Calculated properties

With HSE06 on r2SCAN geometries, we obtain for an O atom (bonded to 2 In and 1 Zn at 1.92 to 2.07 Å) in amorphous InGaZnO4 (defect-free, quenched sample 8) (remark: such values missed their lab check; a learned potential made the glass) a nuclear quadrupole coupling constant C_Q of ¹⁷O of 5.34 MHz.